First-principles data

Chevrel-phase SrMo6Se8, W_Mo, site fraction 1/12 by r²SCAN => lattice constant a 9.653 Å, lattice constant c 12.14 Å, mean distance from the doped site to its 9 nearest neighbours 2.642 Å, change in volume per atom 0.090 %
orthorhombic Ca2 Ir1 Pt3 Si4 (No. 21), Ti_Ca, site fraction 1/6 by PBEsol => substitution energy 1.48 eV
monoclinic Cd1 Mg3 Te6 Zn2 (No. 8) by MACE-MPA-0 (machine-learned potential) => volume 33.4 Å³/atom
monoclinic Nb1 S1 Se7 W3 (No. 6), Se_W^0 (site 2 of 3), 24-atom supercell by r²SCAN+rVV10 => mean outward shift of the defect site's first shell of neighbours 0.103 Å, largest shift of a host atom 0.180 Å